Simulation summary

We ran OFR2 on a film with its surfaces parallel to the (010) planes of Zn₅Pd (film thickness ~12 Å) and found that its average DOS within approximately ±0.2 eV of the Fermi level is 0.264 states/eV per atom. We ran LDA on the (110) surface of Hf4RuZn3 in P4/mmm (11.5 Å film) and found that its average DOS within approximately ±0.2 eV of the Fermi level is 0.718 states/eV per atom. When the (001) surface of RuMgO₄ in P2/c (5.0 Å thin film) is calculated with PBEsol, the average DOS within approximately ±0.2 eV of the Fermi level is 0.621 states/eV per atom. We ran HSE06 on the (110) surface of TiNb in P4/mmm (7.2 Å film) and found that its average DOS within approximately ±0.2 eV of the Fermi level is 1.198 states/eV per atom. We ran BEEF-vdW on the (001) surface of HfMoGe in Pnma (16.5 Å film) and found that its average DOS within approximately ±0.2 eV of the Fermi level is 0.528 states/eV per atom. We ran r2SCAN on Zr₃Se₄ in C2/m and found that its average DOS within approximately ±0.2 eV of the Fermi level is 0.533 states/eV per atom. When the (100) surface of GaAu₅Sr in I4̄m2 (7.1 Å thin film) is calculated with HSE06, the average DOS within approximately ±0.2 eV of the Fermi level is 0.241 states/eV per atom. We ran rVV10 on a sheet of 2H-NbTe2 in P63/mmc (3 layers) and found that its average DOS within approximately ±0.2 eV of the Fermi level is 1.043 states/eV per atom. When the (110) surface of MnNb₄Ta₃ in P4/mmm (4.5 Å thin film) is calculated with HSE06 (remark: doubtful: the cells may be in different spin or electronic states, so their differences needn't come from the stated change), the average DOS within approximately ±0.2 eV of the Fermi level is 0.708 states/eV per atom. When PdHfAs in P6̄2m is calculated with HSE06, the average DOS within approximately ±0.2 eV of the Fermi level is 0.516 states/eV per atom. When a film with its surfaces parallel to the (101) planes of Al₃PtRu₂ (roughly 11 Å in thickness, corresponding to a {310} face of the cubic parent) is calculated with r2SCAN, the average DOS within approximately ±0.2 eV of the Fermi level is 0.457 states/eV per atom. We ran HSE12s+SOC on ZnNi₂La₂ in Immm and found that its average DOS within approximately ±0.2 eV of the Fermi level is 0.554 states/eV per atom. When the (100) surface of CuPtRhNb in I4̄m2 (5.9 Å thin film) is calculated with r2SCAN, the average DOS within approximately ±0.2 eV of the Fermi level is 1.061 states/eV per atom. When Au₂V₃ in I4/mmm is calculated with r2SCAN, the average DOS within approximately ±0.2 eV of the Fermi level is 0.754 states/eV per atom. We ran PBEsol on the (110) surface of half-Heusler BiPdGd (11.8 Å thin film) and found that its average DOS within approximately ±0.2 eV of the Fermi level is 0.498 states/eV per atom, its spin polarization near the Fermi level is -65.39 % and its largest local magnetic moment (spin contribution) is 6.977 Bohr magnetons. We ran r2SCAN+D3(BJ) on a nanosheet of VMoS₃Se in Pm (2L) and found that its average DOS within approximately ±0.2 eV of the Fermi level is 0.528 states/eV per atom. We ran PBEsol on the (010) surface of Ta₃Zr₂Ge₄ in P2₁/c (13.9 Å thin film) and found that its average DOS within approximately ±0.2 eV of the Fermi level is 0.476 states/eV per atom. We ran BEEF-vdW on the (110) surface of CuNb₂Ti in P4mm (6.9 Å thin film) and found that its average DOS within approximately ±0.2 eV of the Fermi level is 1.118 states/eV per atom. When GaPt₃Sc₄ in R3̄m is calculated with r2SCAN+SOC, the average DOS within approximately ±0.2 eV of the Fermi level is 0.532 states/eV per atom. We ran HSE06 on the (110) surface of Ti₂GeSi₃ in Pmm2 (9.0 Å thin film) (remark: doubtful) and found that its average DOS within approximately ±0.2 eV of the Fermi level is 0.447 states/eV per atom. We ran BEEF-vdW on a (100) film of Mn2Pt5Zn (about 8 Å thick ({110} on the underlying cubic axes)) and found that its average DOS within approximately ±0.2 eV of the Fermi level is 0.677 states/eV per atom, its spin polarization near the Fermi level is 8.06 % and its largest local magnetic moment (spin contribution) is 4.029 Bohr magnetons. We ran r2SCAN on the (100) surface of ScPtAg in P4/nmm (8.7 Å film) (remark: doubtful) and found that its average DOS within approximately ±0.2 eV of the Fermi level is 0.495 states/eV per atom. We ran HSE06 on Fe6Ga2Al in C2/m and found that its average DOS within approximately ±0.2 eV of the Fermi level is 0.225 states/eV per atom, its spin polarization near the Fermi level is -16.65 % and its largest local magnetic moment (spin contribution) is 2.919 Bohr magnetons. We ran r2SCAN+rVV10 on the (101) surface of MnAu4Ag in P4/mmm (6.3 Å film) (remark: not the ground state) and found that its average DOS within approximately ±0.2 eV of the Fermi level is 0.330 states/eV per atom, its spin polarization near the Fermi level is -7.66 % and its largest local magnetic moment (spin contribution) is 4.376 Bohr magnetons. When MoTi₃C₃N in R3m is calculated with HSE12s, the average DOS within approximately ±0.2 eV of the Fermi level is 0.288 states/eV per atom. When the (100) surface of ZrMnPt2 in I4/mmm (12.0 Å film) is calculated with r2SCAN, the average DOS within approximately ±0.2 eV of the Fermi level is 0.584 states/eV per atom, the spin polarization near the Fermi level is -17.60 % and the largest local magnetic moment (spin contribution) is 4.543 Bohr magnetons. We ran r2SCAN on the (101) surface of Ca5Mg4Y in P4/mmm (11.4 Å film) and found that its average DOS within approximately ±0.2 eV of the Fermi level is 1.093 states/eV per atom. When the (110) surface of ScCoPtGa in F-43m (4.3 Å film) is calculated with PBEsol, the average DOS within approximately ±0.2 eV of the Fermi level is 0.576 states/eV per atom and the largest local magnetic moment (spin contribution) is 0.000 Bohr magnetons. We ran r2SCAN on the (010) surface of Sn₂GaAu₂ in Cmc2₁ (19.4 Å thin film) and found that its average DOS within approximately ±0.2 eV of the Fermi level is 0.271 states/eV per atom. When the (110) surface of FeSi in Pm3̄m (9.7 Å thin film) is calculated with r2SCAN, the average DOS within approximately ±0.2 eV of the Fermi level is 0.362 states/eV per atom. When the (110) surface of Zn₃Au₄Ni in P4/mmm (11.1 Å thin film) is calculated with PBEsol, the average DOS within approximately ±0.2 eV of the Fermi level is 0.392 states/eV per atom. We ran HSE06 on HfTa3WC5 in I4mm and found that its average DOS within approximately ±0.2 eV of the Fermi level is 0.272 states/eV per atom.